First-principles data

| Compound | Symmetry | Theory | Remark | Result |
|---|---|---|---|---|
| La$_{2}$Ni$_{12}$P$_{5}$ | #11 | DFT (r2SCAN) | - | electrons per atom (filled shells, P 3p) 3.8; band centre from the Fermi level (filled shells, P 3p) -5.25 eV |
| NaAuGe | #44 | DFT (r2SCAN) | - | reflectance (450 nm) 54 %; reflectance (550 nm) 48 %; reflectance (633 nm) 50 %; reflectance (650 nm) 50 % |
| BaZr5N7 | Cmcm | DFT (r2SCAN) | - | field gradient Vzz (Ba) -11.7 ×10²¹ V/m²; field gradient's asymmetry (Ba) 0.32; quadrupole coupling size (Ba) 66.7 MHz; highest NQR line (Ba) 33.9 MHz |
| Cs3LaEr2Se6 | C2/m | hybrid DFT (HSE06) | 4f levels left out | computed band gap 2.70 eV |
| Ni$_{2}$InSeS$_{2}$ | #9 | DFT (r2SCAN) | - | nearest neighbours (Ni–S) 2.21 Å; nearest neighbours (Ni–Se) 2.37 Å; nearest neighbours (In–S) 2.49 Å |
| Y7Ir2Bi2 | Imm2 | DFT (r2SCAN) | - | states at the Fermi level 0.49 per eV per atom |
| Y$_{2}$RhIn$_{3}$ | #25 | DFT (r2SCAN) | - | nearest neighbours (Rh–In) 2.69 Å; nearest neighbours (In–In) 2.81 Å; nearest neighbours (Y–Rh) 2.94 Å; nearest neighbours (Y–In) 3.08 Å |
| La$_{5}$ZnIn$_{4}$ | #123 | DFT (r2SCAN) | - | volume 30.1 Å³/atom |
| Sr$_{2}$CuAu$_{3}$Sb$_{4}$ | #115 | r²SCAN+rVV10 | - | formation energy -0.54 eV/atom |
| C$_{28}$H$_{18}$N$_{6}$ | #2 | r²SCAN+rVV10 | - | mean Bader charge (C) 0.20 e; mean Bader charge (H) 0.11 e; mean Bader charge (N) -1.29 e |
| Ta$_{2}$Nb$_{3}$Au | #123 | DFT (r2SCAN) | - | reflectance (450 nm) 53 %; reflectance (550 nm) 54 %; reflectance (633 nm) 59 %; reflectance (650 nm) 60 % |
| C$_{12}$H$_{20}$Ca$_{2}$CuN$_{6}$O$_{22}$ | #2 | r²SCAN+rVV10 | - | volume 9.3 Å³/atom |